Simulation summary

crystal, space group, system, functional, remark, result
gaseous RuMeCl⁺, -, cation of: chloro(methyl)ruthenium, ωB97M-V//ωB97X-D3(BJ), -, ground-state multiplicity 4
Al3Zr4, #191, Al_i, PBEsol + defect scattering theory, not checked against measurements; a host atom left its site as it relaxed, orientationally averaged specific residual resistivity (dilute limit) 43.9 μΩ cm per at.%
adsorbate-free CoSi2(111) cut to expose an intact Si-Co-Si sandwich layer, -, "O atom (in C2H3O; bonded to C, and to Si of the surface) of reacted acetic acid (split into C2H3O (on Co and Si) and OH (on Si)), coverage 0.91 per nm²", PBEsol ΔSCF on r2SCAN+rVV10 geometries, not checked against measurements; other products may be lower, O 1s XPS chemical shift referenced to O bonded to C in the free AcOH molecule after addition of the adsorbate-free surface's work function -1.22 eV
an isolated pair of neutral Ga and Pb atoms, -, "lowest electronic state found, the interaction energy over the bare nuclei's repulsion", scalar-relativistic r2SCAN, not checked against measurements, screening function at r = 0.8 Å 0.0121; screening function at r = 0.9 Å 0.00843; screening function at r = 1 Å 0.00584
non-crystalline In-Ga oxide of metal composition In:Ga = 3:1, -, "Ga atom (bonded to 4 O; to 5 O without the defect; 2.40 Å from the defect) at an O vacancy (charge 0; the missing O was bonded to 1 In and 2 Ga; nearest metals Ga at 1.5 Å, In at 1.9 Å, Ga at 2.4 Å, Ga at 2.7 Å and Ga at 3.5 Å)", HSE06 on r2SCAN geometries, "such values missed their lab check; a learned potential made the glass; the sign means little, as η is near 1", C_Q (e²qQ/h) of ⁷¹Ga -21.2 MHz
SrCu2Si2, I4/mmm, r2SCAN structure, r2SCAN, -, areal ballistic conductance for transport normal to the (001) plane 0.664 ×10¹⁵ S/m²; areal ballistic conductance for transport normal to the (100) plane 0.568 ×10¹⁵ S/m²; areal ballistic conductance for transport normal to the (110) plane 0.552 ×10¹⁵ S/m²; areal ballistic conductance for transport normal to the (101) plane 0.586 ×10¹⁵ S/m²; areal ballistic conductance for transport normal to the (111) plane 0.563 ×10¹⁵ S/m²
amorphous SiO2 with 4.1×10¹⁴ OH/cm², -, "reaction Ru(C6H6)(chd) → Ru(C6H6)* + chd (with further changes of bonds; Ru(C6H6)(chd) = (benzene)(1,3-cyclohexadiene)ruthenium), 1.45 nm² cell, gas at 10 Pa", transition-state theory on optB88-vdW//r2SCAN+rVV10, r2SCAN+rVV10 missed its lab check on sticking probabilities; a lower path may exist; one patch of a glass that a learned potential made; other bonds change too; the products lie above the transition state; the slab has a lower form, Arrhenius activation energy of the reaction from the adsorbed state at 250 °C 1.45 eV; log10 of the forward rate constant from the adsorbed state (s⁻¹) at 250 °C -1.1; log10 of the reaction probability at 250 °C -8.0
vacuum-separated HfO2 (100) slab containing 3 cation planes and constructed from the antipolar orthorhombic structure (space group Pbca), -, "indexed on a 10.0 × 5.2 × 5.0 Å cell, bare", LDA on r2SCAN+rVV10 geometries, not checked against measurements; it may have no barrier to the lower form; only metastable, specific surface energy (mean of both faces) 2.51 J/m2; ΔE vs. bulk monoclinic (P21/c) 1402.0 meV per cation; vacuum-level difference ΔE_vac between the two sides (absolute value) 0.22 eV
gaseous Ta(OMe)4, -, name: tetramethoxotantalum, ωB97M-V//ωB97X-D3(BJ), -, energy change of the cation on relaxation from the neutral geometry -2.03 eV; anion relaxation energy (E_relaxed − E_neutral geometry) -0.47 eV
(100) silicon with a 2×1 dimer reconstruction and every dimer atom singly Cl-terminated, -, "etch step (*Si)2(*SiCl)SiCl + CF2(g) → (*Si)(*SiCl)SiCl-CF2-*Si (CF2 inserting into the Si-Si back bond), 1.18 nm² cell", transition-state theory on HSE06-D3(BJ)//r2SCAN+rVV10, r2SCAN+rVV10 missed its lab check on barriers, "log10 reaction rate (s⁻¹ per free site, from gas, 1 Torr, 25 °C) -8.6; log10 reaction rate (s⁻¹ per free site, from gas, 1 Torr, 250 °C) -4.7; log10 reaction rate (s⁻¹ per free site, from gas, 1 Torr, 600 °C) -2.4; log10 of the rate constant in s⁻¹ for reaction from the adsorbed state at 25 °C -0.2"
reaction Nb(CH3NCH2)(N(CH3)2)4* → Nb(N(CH3)2)4* + CH3NCH2* on Si-terminated NbSi2(10-12), -, -, optB88-vdW//rev-vdW-DF2, "the same calculation in rev-vdW-DF2 missed its lab check; the barrier may be far too high, as the path may not begin at the reactant's lowest pose", activation energy (Ea) relative to the adsorbed reactant state 0.76 eV
beta-silicon nitride, #176, "H_i–H_i complex, in its lowest form at each charge", DD-r2SCAN, the pair may not be bound; not checked against measurements, charge-state transition level (2-/0) referenced to the VBM 5.75 eV; pressure coefficient of ε(0/-2) − EV 21 meV/GPa; pressure coefficient of EC − ε(0/-2) -7 meV/GPa
layered hexagonal Al0.75Sc0.25N (layers constrained to be planar) co-doped with 4.17% Zn on the cation sublattice and 4.17% O on the anion sublattice, -, "stress-free, one quasi-random Al34Sc12Zn2N46O2 cell", r2SCAN+rVV10, -, Bader charge of Al (average) 2.52 e; Bader charge of Sc (average) 1.89 e; Bader charge of Zn (average) 1.17 e; Bader charge of N (average) -2.33 e; Bader charge of O (average) -1.60 e
Au adatom on the Al/Au-terminated (10-1) surface of P21/m AuAl, -, "ideal cut, lowest-energy termination, cell with β = 92°", PBEsol, not checked against measurements; may depend on the cell's size; this ideal face wouldn't be stable in equilibrium, effective energy of formation at 300 °C with respect to the bulk stoichiometric crystal 0.08 eV
amorphous indium zinc oxide (In:Zn = 1:1 in atomic ratio) with interstitial hydrogen, -, "charge +1, as a hydroxyl whose O is bonded to In at 2.15 Å, In at 2.18 Å, In at 2.54 Å, with the next O 1.68 Å from H", r2SCAN, a learned potential made the glass; this method's wavenumbers just missed their lab check, harmonic ν(O-H) 3129 cm⁻¹; O–H bond length 0.993 angstrom; q_Bader(H) 0.62 e
perovskite compound SrTiO3, -, "(110) film clamped to the lattice of CaRuO3, space group Imma", LDA, not checked against measurements, "strain energy referenced to the fully relaxed, stress-free cell 54.6 meV per formula unit; ⟨σ∥⟩ (tension positive) -7.9 GPa; misfit strain um (biaxial, um > 0 for tension) -2.11 %"
InGaZnO4 in the amorphous phase, -, "O atom (bonded to 2 In, 1 Ga and 1 Zn at 1.85 to 2.19 Å), defect-free, quenched sample 2", r2SCAN with semicore states, such values missed their lab check; a learned potential made the glass, C_Q (e²qQ/h) of ¹⁷O -2.28 MHz
CCHO(ads) → CCO(ads) + H(ads) on the Mo(111) surface, -, -, optB88-vdW//rev-vdW-DF2, not checked against measurements, ΔE_rxn (species adsorbed separately) -0.18 eV
"layered hexagonal Al0.75Sc0.25N doped with 2.08 cat% Gd, held flat", -, "stress-free, one quasi-random Al35Sc12GdN48 cell", LDA, not checked against measurements, ΔE vs. wurtzite (B4) 77.6 meV per formula unit
second intermediate in the aqueous cleavage of the Si-N bond of Si(NH2)2F-NHSiH3 (a cluster model of silicon nitride) by HF2⁻ with NH4⁺, -, "3 further explicit waters, etchant at 1 mol/L, its parts already together, associative path; at this point: adduct", B3LYP-D4/C-PCM, -, silicon–nitrogen separation along the bond to the leaving group 1.703 angstrom
anatase TiO2(101) without adsorbates, -, "ligand transfer O* + Hacac → O-H* + acac*, which hands acac to a top Ti atom (originally bonded to 5 O), 1.55 nm² cell", r2SCAN+rVV10, not checked against measurements, E_ads of the reactant prior to reaction (more negative = stronger binding) -1.33 eV; reaction energy from the separated reactants to the product -1.53 eV
adsorbate-free W (110) facet, -, "C atom (in C4H10Ga; bonded to 2 H, C and Ga) of reacted GaEt3 (split into C4H10Ga (on W) and C2H5 (on W)), coverage 0.88 per nm²", PBEsol ΔSCF on r2SCAN+rVV10 geometries, "its lab check passed, but had no case like this; other products may be lower", C 1s XPS peak position on a Fermi-referenced binding-energy scale calibrated with one measured line 283.75 eV
elementary step Si3H8* + Br* → SiH3SiH2SiH2* + HBr* on TiSi(210) with Si termination (b < c < a setting), -, -, harmonic transition-state theory on rev-vdW-DF2, "this method missed its lab check on barriers; an adsorbate has partly split; a lower path, on which other bonds change too, may exist", "log10 of the forward rate coefficient in s⁻¹ per surface site at 200 °C, for unit coverages of the reactants -2.1; log10 of the forward rate coefficient in s⁻¹ per surface site at 300 °C, for unit coverages of the reactants 0.6; log10 of the forward rate coefficient in s⁻¹ per surface site at 400 °C, for unit coverages of the reactants 2.5; log10(k_rev/s⁻¹) at 300 °C, per site at unit coverages 8.4"
electron-attachment-induced fragmentation of vapor-phase AsHBr2 into AsBr2⁻ and neutral H, -, -, PBE0-D3(BJ)//ωB97X-D3(BJ), not checked against measurements; a ground state's spin is unsure, thermodynamic energy threshold E_thr at 0 K 0.85 eV
surface reaction NH3_ads → NH2_ads + H_ads on Rh(111) with 6.0 × 10¹⁴ cm⁻² of preadsorbed N, -, 1.01 nm² cell, optB88-vdW//rev-vdW-DF2, the same calculation in rev-vdW-DF2 missed its lab check on clean surfaces' barriers; the layer rearranges into a lower form than its reference; the layer has a lower arrangement that the search missed, reverse reaction barrier with respect to separately adsorbed products 1.06 eV
elementary step Co(PF3)* + * → Co* + PF3* on CoSi(100) (Co/Si termination), -, -, rev-vdW-DF2, this method missed its lab check, activation energy (Ea) relative to the adsorbed reactant state 0.45 eV
antimony atom replacing gallium in a free-standing GaTe monolayer, -, -, r2SCAN+rVV10, -, stable charge state at midgap Fermi level 0.00 e
amorphous organosilicate dielectric (SiCOH) averaging 0.33 methyl groups per silicon atom (simulated as Si30C10O55H30), -, "one CH4 molecule, at one cell's lowest site, centred 2.52 Å from the nearest atom of the undisturbed glass, closest contact H to H 2.38 Å, at rest", r2SCAN+rVV10, the glass is a bond-switching model, 13th highest harmonic frequency from the guest-only partial Hessian 120 cm⁻¹; 14th highest harmonic frequency from the guest-only partial Hessian 100 cm⁻¹
two-atom system of uncharged Cd and Hg in free space, -, lowest electronic state found, scalar-relativistic r2SCAN, -, E(HOMO) at a distance of 2.6 Å -5.07 eV; E(HOMO) at a distance of 2.8 Å -5.22 eV; E(HOMO) at a distance of 3 Å -5.36 eV
cubic diamond (carbon), -, "Pt_C, charge +1, 1 unpaired electron", r2SCAN, "rough, as its electronic state depends on the k-points; the force constants are rough", Pt–C bond-stretching stiffness for each of the 4 C atoms closest to Pt 29.3 eV/Å²
SiH3(NMe2) adsorbed on a free monolayer of WS2, -, "coverage 0.72 per nm², intact", rev-vdW-DF2//r2SCAN+rVV10, not checked against measurements, "adsorption energy, negative when adsorption is favourable -0.44 eV"
bare TiN(100), -, "H2O adsorbed on a full inhibitor layer of butanethiol (bound by BuSH → C4H9S* + ½ H2; 5.6 per nm²), 1.78 nm² cell", transition-state theory on rev-vdW-DF2//r2SCAN+rVV10, r2SCAN+rVV10 missed its lab check on layers' densities and losses; includes a rearrangement of the surface, "Arrhenius activation energy of molecular desorption at 250 °C 0.55 eV; log10[k_des,mol (s⁻¹)] at 150 °C 10.5; log10[k_des,mol (s⁻¹)] at 250 °C 11.8; log10[k_des,mol (s⁻¹)] at 350 °C 12.7"